DFT results

Crystal, Symmetry, System, Theory, Result
Y2ZrAs3, I4/mmm, -, DFT-HSE06, "C33 233.9 GPa; C44 48.00 GPa; ν_VRH 0.225; speed of sound (longitudinal, polycrystalline) 5.502 km s⁻¹; speed of sound (shear waves, polycrystal) 3.277 km s⁻¹; θD from the mean sound velocity 381.2 K"
IrCoCuAl, F-43m, -, DFT-PBEsol, K0 215 GPa
CaMnSiCO6, R3, -, DFT-HSE06, crystal density 3.149 g/cm^3; average nearest-neighbor distance ⟨dNN⟩ 1.586 Å; unit cell dimension a 5.088 Å; length of lattice vector c 16.30 Å; average distance d_avg from C to the 3 nearest atoms 1.287 Å; average distance d_avg from Si to the 3 nearest atoms 1.560 Å
Ba2InAlO5, Imma, -, DFT-r2SCAN, static k value 14.7
Mo2IrNi, P4/mmm, -, SCAN, theoretical electronic band gap 0.00 eV
ScCoIr2B2, Cccm, +2% (010) biaxial strain, HSE03, theoretical electronic band gap 0.00 eV
Ca6HfO8, Fm-3m, -, DFT-r2SCAN, volume per atom 14.4 Å3/atom
AgBS2, I-42d, -2% (001) biaxial strain, DFT-PBEsol, volume per atom 15.5 Å3/atom